r²SCAN gives orthorhombic CaPd2Sn in No. 59 an interband ε2 at 3 eV of 7.5 and an interband ε2 at 5 eV of 6.7. r²SCAN predicts that BaPtIn in P213 has an interband ε2 at 3 eV of 11 and an interband ε2 at 5 eV of 4.3. r²SCAN gives HfV4In in F-43m an interband ε2 at 0.5 eV of 70, an interband ε2 at 0.75 eV of 56, an interband ε2 at 1 eV of 46, an interband ε2 at 1.25 eV of 34, an interband ε2 at 1.5 eV of 32 and an interband ε2 at 2 eV of 25. r²SCAN gives SrPd3Si2 in Imma an interband ε2 at 3 eV of 8.0 and an interband ε2 at 5 eV of 7.0. r²SCAN predicts that cubic LiGd2Ru in No. 225 has an interband ε2 at 3 eV of 12 and an interband ε2 at 5 eV of 7.7. r²SCAN gives monoclinic La3Au2Ga4 in No. 12 an interband ε2 at 0.5 eV of 43, an interband ε2 at 0.75 eV of 29, an interband ε2 at 1 eV of 37, an interband ε2 at 1.25 eV of 34, an interband ε2 at 1.5 eV of 30 and an interband ε2 at 2 eV of 22. r²SCAN gives Pt2AgZn2 in P4/mbm an interband ε2 at 0.5 eV of 50, an interband ε2 at 0.75 eV of 33, an interband ε2 at 1 eV of 30, an interband ε2 at 1.25 eV of 24, an interband ε2 at 1.5 eV of 18 and an interband ε2 at 2 eV of 12. r2SCAN+rVV10 gives hexagonal SrBi in No. 194 an interband ε2 at 0.5 eV of 0.00, an interband ε2 at 0.75 eV of 0.04, an interband ε2 at 1 eV of 0.11, an interband ε2 at 1.25 eV of 0.15, an interband ε2 at 1.5 eV of 0.18 and an interband ε2 at 2 eV of 1.8. r2SCAN+rVV10 gives La8Ge3Se4S in R-3m an interband ε2 at 0.5 eV of 3.6, an interband ε2 at 0.75 eV of 2.8, an interband ε2 at 1 eV of 5.2, an interband ε2 at 1.25 eV of 8.3, an interband ε2 at 1.5 eV of 8.8 and an interband ε2 at 2 eV of 7.2. r²SCAN predicts that CsCl-type PrMg has an interband ε2 at 3 eV of 9.8 and an interband ε2 at 5 eV of 6.4. r²SCAN predicts that ZrCu4In in F-43m has an interband ε2 at 0.5 eV of 17, an interband ε2 at 0.75 eV of 8.2, an interband ε2 at 1 eV of 26, an interband ε2 at 1.25 eV of 71, an interband ε2 at 1.5 eV of 53 and an interband ε2 at 2 eV of 31. r²SCAN predicts that orthorhombic ZnGaAl14 in No. 38 has an interband ε2 at 0.5 eV of 186, an interband ε2 at 0.75 eV of 178, an interband ε2 at 1 eV of 84, an interband ε2 at 1.25 eV of 68, an interband ε2 at 1.5 eV of 50 and an interband ε2 at 2 eV of 20. r²SCAN predicts that orthorhombic ScTi2NiCu2Al3 in No. 38 has an interband ε2 at 0.5 eV of 69, an interband ε2 at 0.75 eV of 48, an interband ε2 at 1 eV of 37, an interband ε2 at 1.25 eV of 31, an interband ε2 at 1.5 eV of 25 and an interband ε2 at 2 eV of 21. r²SCAN gives orthorhombic YFeRu in No. 74 an interband ε2 at 3 eV of 13 and an interband ε2 at 5 eV of 6.6. r²SCAN predicts that hexagonal CaAu2 in No. 194 has an interband ε2 at 3 eV of 9.2 and an interband ε2 at 5 eV of 4.7. r²SCAN gives tetragonal Ti2RhGa in No. 123 an interband ε2 at 0.5 eV of 86, an interband ε2 at 0.75 eV of 71, an interband ε2 at 1 eV of 48, an interband ε2 at 1.25 eV of 29, an interband ε2 at 1.5 eV of 21 and an interband ε2 at 2 eV of 18. r²SCAN gives tetragonal Ti2NiPdCu2Al2 in No. 115 an interband ε2 at 0.5 eV of 20, an interband ε2 at 0.75 eV of 39, an interband ε2 at 1 eV of 46, an interband ε2 at 1.25 eV of 31, an interband ε2 at 1.5 eV of 21 and an interband ε2 at 2 eV of 15. r²SCAN gives tetragonal TaCo2B2 in No. 139 an interband ε2 at 3 eV of 13 and an interband ε2 at 5 eV of 9.3. r²SCAN predicts that tetragonal Dy2InGe2 in No. 127 has an interband ε2 at 0.5 eV of 31, an interband ε2 at 0.75 eV of 26, an interband ε2 at 1 eV of 28, an interband ε2 at 1.25 eV of 29, an interband ε2 at 1.5 eV of 25 and an interband ε2 at 2 eV of 26. r²SCAN predicts that Hf2PtAu3 in P4mm has an interband ε2 at 0.5 eV of 12, an interband ε2 at 0.75 eV of 9.8, an interband ε2 at 1 eV of 13, an interband ε2 at 1.25 eV of 15, an interband ε2 at 1.5 eV of 13 and an interband ε2 at 2 eV of 13. r²SCAN predicts that tetragonal FeRh4Zn2In in No. 123 has an interband ε2 at 3 eV of 14 and an interband ε2 at 5 eV of 6.1. r²SCAN predicts that tetragonal Ba2Zn3In4Ge in No. 115 has an interband ε2 at 0.5 eV of 87, an interband ε2 at 0.75 eV of 48, an interband ε2 at 1 eV of 26, an interband ε2 at 1.25 eV of 22, an interband ε2 at 1.5 eV of 25 and an interband ε2 at 2 eV of 18. r²SCAN predicts that monoclinic ScZn2Si2 in No. 12 has an interband ε2 at 3 eV of 19 and an interband ε2 at 5 eV of 10. r²SCAN gives orthorhombic BaPd3In2 in No. 63 an interband ε2 at 0.5 eV of 61, an interband ε2 at 0.75 eV of 42, an interband ε2 at 1 eV of 32, an interband ε2 at 1.25 eV of 32, an interband ε2 at 1.5 eV of 26 and an interband ε2 at 2 eV of 13. r²SCAN predicts that orthorhombic CaZn2Al5 in No. 71 has an interband ε2 at 3 eV of 19 and an interband ε2 at 5 eV of 3.2. r²SCAN gives tetragonal Hf2Pd2Ag2InAl in No. 115 an interband ε2 at 0.5 eV of 23, an interband ε2 at 0.75 eV of 21, an interband ε2 at 1 eV of 27, an interband ε2 at 1.25 eV of 30, an interband ε2 at 1.5 eV of 24 and an interband ε2 at 2 eV of 13. r²SCAN gives tetragonal Ti5Mo4Zn in No. 123 an interband ε2 at 0.5 eV of 93, an interband ε2 at 0.75 eV of 60, an interband ε2 at 1 eV of 42, an interband ε2 at 1.25 eV of 24, an interband ε2 at 1.5 eV of 18 and an interband ε2 at 2 eV of 18. r2SCAN+rVV10 gives monoclinic La6RuIr2Cl3 in No. 12 an interband ε2 at 0.5 eV of 20, an interband ε2 at 0.75 eV of 22, an interband ε2 at 1 eV of 12, an interband ε2 at 1.25 eV of 5.8, an interband ε2 at 1.5 eV of 6.3 and an interband ε2 at 2 eV of 8.9. r²SCAN predicts that orthorhombic BaRh in No. 63 has an interband ε2 at 0.5 eV of 19, an interband ε2 at 0.75 eV of 9.9, an interband ε2 at 1 eV of 7.9, an interband ε2 at 1.25 eV of 11, an interband ε2 at 1.5 eV of 15 and an interband ε2 at 2 eV of 19. r²SCAN gives orthorhombic V5Zn in No. 65 an interband ε2 at 0.5 eV of 143, an interband ε2 at 0.75 eV of 55, an interband ε2 at 1 eV of 33, an interband ε2 at 1.25 eV of 22, an interband ε2 at 1.5 eV of 19 and an interband ε2 at 2 eV of 20. r²SCAN gives V2Ni5Rh2 in P-1 an interband ε2 at 3 eV of 18 and an interband ε2 at 5 eV of 6.8. r²SCAN predicts that orthorhombic CaPd2P in No. 63 has an interband ε2 at 0.5 eV of 43, an interband ε2 at 0.75 eV of 26, an interband ε2 at 1 eV of 18, an interband ε2 at 1.25 eV of 18, an interband ε2 at 1.5 eV of 17 and an interband ε2 at 2 eV of 11.